Compound  System  Theory  Remark  Result
Ir(111) (clean surface)  Si atom (in Cl3Si; bonded to 3 Cl, and to Ir of the surface) of reacted SiCl4 (split into Cl3Si (on Ir) and Cl (on Ir)), coverage 0.98 per nm²  RPBE ΔSCF on r2SCAN+rVV10 geometries  not checked against measurements; other products may be lower  core-level Si 2p3/2 binding-energy shift (relative to Si bonded to 4 Cl in gaseous SiCl4, after adding the adsorbate-free surface's work function) -3.25 eV
bare Cu(111)  Si atom (bonded to 3 H and C, and to 2 Cu of the surface) of intact adsorbed SiH3Me, coverage 1.14 per nm²  PBEsol ΔSCF on r2SCAN+rVV10 geometries  not checked against measurements  core-level Si 2p3/2 binding-energy shift (relative to Si bonded to 3 H and C in gaseous SiH3Me, after adding the adsorbate-free surface's work function) -1.55 eV
clean (1̄11) face of ZrO₂ in the monoclinic phase  Si atom (bonded to N and 3 C; one of 2 alike) of intact adsorbed SiMe3(NHSiMe3), coverage 0.75 per nm²  PBEsol ΔSCF on r2SCAN+rVV10 geometries  not checked against measurements; at best metastable, as a reacted form is lower  core-level Si 2p3/2 binding-energy shift (relative to Si bonded to N and 3 C in gaseous SiMe3(NHSiMe3)) 0.09 eV
bare Si(100), with buckled dimers (p(2×2))  Si atom (in Br3Si; bonded to 3 Br, and to Si of the surface) of reacted SiBr4 (split into Br3Si (on Si) and Br (on Si)), coverage 0.85 per nm²  r2SCAN ΔSCF on r2SCAN+rVV10 geometries  not checked against measurements; other products may be lower  core-level Si 2p3/2 binding-energy shift (relative to Si bonded to 4 Br in gaseous SiBr4) -2.57 eV; initial-state part of the Si 2p3/2 shift (relative to Si bonded to 4 Br in gaseous SiBr4) -0.69 eV; final-state (screening) part of the Si 2p3/2 shift (relative to Si bonded to 4 Br in gaseous SiBr4) -1.88 eV
β-Si₃N₄(0001) surface with 6.0 NH₂ and 6.0 NH groups per nm²  Si atom (bonded to 2 Cl, and to N of the surface) of intact adsorbed SiCl2, coverage 0.67 per nm²  HSE06 ΔSCF on r2SCAN+rVV10 geometries  not checked against measurements; at best metastable, as a reacted form is lower  core-level Si 2p3/2 binding-energy shift (relative to Si bonded to 2 Cl in gaseous SiCl2) -4.07 eV
clean NiAl(110)  Si atom (bonded to 2 Cl, and to 2 Ni of the surface) of intact adsorbed SiCl2, coverage 1.08 per nm²  r2SCAN ΔSCF on r2SCAN+rVV10 geometries  not checked against measurements  core-level Si 2p3/2 binding-energy shift (relative to Si bonded to 2 Cl in gaseous SiCl2, after adding the adsorbate-free surface's work function) -3.89 eV; initial-state part of the Si 2p3/2 shift (relative to Si bonded to 2 Cl in gaseous SiCl2, after adding the adsorbate-free surface's work function) 0.01 eV; final-state (screening) part of the Si 2p3/2 shift (relative to Si bonded to 2 Cl in gaseous SiCl2, after adding the adsorbate-free surface's work function) -3.90 eV
bare TiN(100)  Si atom (in C3H9Si; bonded to 3 C, and to N of the surface) of the adsorbed product of the step SiMe3Cl → SiMe3* + Cl*, coverage 0.86 per nm²  PBEsol ΔSCF on r2SCAN+rVV10 geometries  not checked against measurements; the product may have lower forms  core-level Si 2p3/2 binding-energy shift (relative to Si bonded to 3 C and Cl in gaseous SiMe3Cl, after adding the adsorbate-free surface's work function) -2.55 eV
a-SiO₂ (4.1 OH/nm²)  Si atom (in a molecule with no bond to the surface; bonded to 2 N and 2 C) of intact adsorbed SiMe2(NMe2)2, coverage 0.69 per nm²  r2SCAN ΔSCF on r2SCAN+rVV10 geometries  not checked against measurements; one small patch, and a learned potential made the glass; the surface is metastable, as it has a lower form  core-level Si 2p3/2 binding-energy shift (relative to Si bonded to 2 N and 2 C in gaseous SiMe2(NMe2)2) 0.93 eV; initial-state part of the Si 2p3/2 shift (relative to Si bonded to 2 N and 2 C in gaseous SiMe2(NMe2)2) 1.52 eV; final-state (screening) part of the Si 2p3/2 shift (relative to Si bonded to 2 N and 2 C in gaseous SiMe2(NMe2)2) -0.59 eV
clean RuAl(110)  Si atom (in BrSi; bonded to Br, and to 2 Ru of the surface) of reacted SiBr4 (split into BrSi (on Ru), 2 × Br (on Al and Ru) and Br (on Ru)), coverage 1.00 per nm²  r2SCAN ΔSCF on r2SCAN+rVV10 geometries  not checked against measurements; other products may be lower  core-level Si 2p3/2 binding-energy shift (relative to Si bonded to 4 Br in gaseous SiBr4, after adding the adsorbate-free surface's work function) -5.25 eV; initial-state part of the Si 2p3/2 shift (relative to Si bonded to 4 Br in gaseous SiBr4, after adding the adsorbate-free surface's work function) -2.29 eV; final-state (screening) part of the Si 2p3/2 shift (relative to Si bonded to 4 Br in gaseous SiBr4, after adding the adsorbate-free surface's work function) -2.96 eV
hydroxylated m-HfO₂(1̄11) with terminal and bridging OH coverages of 2.3 and 2.3 nm⁻²  Si atom (in C8H11O2Si; bonded to 2 O and C, and to 2 O of the surface) of the adsorbed product of the step O-H* + SiPh(OMe)3 → O-SiPh(OMe)2* + MeOH, coverage 0.76 per nm²  HSE06 ΔSCF on r2SCAN+rVV10 geometries  not checked against measurements; the product may have lower forms  core-level Si 2p3/2 binding-energy shift (relative to Si bonded to 3 O and C in gaseous SiPh(OMe)3) -0.37 eV
bare (010) surface of NiSi (space group Pnma, b < a and b < c)  Si atom (in Br3Si; bonded to 3 Br, and to Si of the surface) of reacted SiBr4 (split into Br3Si (on Ni and Si) and Br (on Si)), coverage 0.89 per nm²  r2SCAN ΔSCF on r2SCAN+rVV10 geometries  not checked against measurements; the thin slab distorts; the surface is metastable, as it has a lower form; other products may be lower  core-level Si 2p3/2 binding-energy shift (relative to Si bonded to 4 Br in gaseous SiBr4, after adding the adsorbate-free surface's work function) -3.19 eV; initial-state part of the Si 2p3/2 shift (relative to Si bonded to 4 Br in gaseous SiBr4, after adding the adsorbate-free surface's work function) -0.87 eV; final-state (screening) part of the Si 2p3/2 shift (relative to Si bonded to 4 Br in gaseous SiBr4, after adding the adsorbate-free surface's work function) -2.32 eV
W(110) (clean surface)  Si atom (in C6H15O3Si; bonded to 3 O, and to W of the surface) of reacted Si(OEt)4 (split into C6H15O3Si (on W) and C2H5O (on W)), coverage 0.88 per nm²  PBEsol ΔSCF on r2SCAN+rVV10 geometries  not checked against measurements; other products may be lower  core-level Si 2p3/2 binding-energy shift (relative to Si bonded to 4 O in gaseous Si(OEt)4, after adding the adsorbate-free surface's work function) -1.38 eV
clean AlN(101̄0)  Si atom (in Cl3Si; bonded to 3 Cl, and to N of the surface) of reacted SiCl4 (split into Cl3Si (on Al and N) and Cl (on Al)), coverage 1.08 per nm²  HSE06 ΔSCF on r2SCAN+rVV10 geometries  not checked against measurements; other products may be lower  core-level Si 2p3/2 binding-energy shift (relative to Si bonded to 4 Cl in gaseous SiCl4) -1.91 eV
bare, unpassivated (0001) surface of the α polymorph of Al₂O₃  Si atom (in H5Si2; bonded to 2 H and Si, and to O of the surface) of reacted Si2H6 (split into H5Si2 (on O) and H (on Al)), coverage 0.73 per nm²  r2SCAN ΔSCF on r2SCAN+rVV10 geometries  not checked against measurements; other products may be lower  core-level Si 2p3/2 binding-energy shift (relative to Si bonded to 3 H and Si in gaseous Si2H6) 0.39 eV; initial-state part of the Si 2p3/2 shift (relative to Si bonded to 3 H and Si in gaseous Si2H6) 1.62 eV; final-state (screening) part of the Si 2p3/2 shift (relative to Si bonded to 3 H and Si in gaseous Si2H6) -1.23 eV
Ru(0001) (clean surface)  Si atom (in C3H9Si; bonded to 3 C, and to 3 Ru of the surface) of reacted SiHMe3 (split into C3H9Si (on Ru) and H (on Ru)), coverage 0.99 per nm²  r2SCAN ΔSCF on r2SCAN+rVV10 geometries  not checked against measurements; other products may be lower  core-level Si 2p3/2 binding-energy shift (relative to Si bonded to H and 3 C in gaseous SiHMe3, after adding the adsorbate-free surface's work function) -1.29 eV; initial-state part of the Si 2p3/2 shift (relative to Si bonded to H and 3 C in gaseous SiHMe3, after adding the adsorbate-free surface's work function) 1.61 eV; final-state (screening) part of the Si 2p3/2 shift (relative to Si bonded to H and 3 C in gaseous SiHMe3, after adding the adsorbate-free surface's work function) -2.90 eV
pristine surface of amorphous InGaZnO₄  Si atom (bonded to 3 Cl, and to O of the surface) of intact adsorbed SiHCl3, coverage 0.86 per nm²  PBEsol ΔSCF on r2SCAN+rVV10 geometries  not checked against measurements; one small patch, and a learned potential made the glass; partly dissociated, with a bond stretched by over 18%; at best metastable, as a reacted form is lower  core-level Si 2p3/2 binding-energy shift (relative to Si bonded to H and 3 Cl in gaseous SiHCl3) -0.42 eV
Mo(110), with half a layer of O in threefold hollows (2×1)  Si atom (in C3H9Si; bonded to 3 C, and to O of the surface) of the adsorbed product of the step SiMe3(NMe2) → SiMe3* + NMe2*, coverage 0.89 per nm²  PBEsol ΔSCF on r2SCAN+rVV10 geometries  not checked against measurements; the product may have lower forms  core-level Si 2p3/2 binding-energy shift (relative to Si bonded to N and 3 C in gaseous SiMe3(NMe2), after adding the adsorbate-free surface's work function) 0.27 eV
pristine (001) facet of C54-type TiSi₂  Si atom (in Cl3Si; bonded to 3 Cl, and to Si of the surface) of reacted SiCl4 (split into Cl3Si (on Si and Ti) and Cl (on Ti)), coverage 0.64 per nm²  RPBE ΔSCF on r2SCAN+rVV10 geometries  not checked against measurements; the thin slab distorts; the surface is metastable, as it has a lower form; other products may be lower  core-level Si 2p3/2 binding-energy shift (relative to Si bonded to 4 Cl in gaseous SiCl4, after adding the adsorbate-free surface's work function) -4.28 eV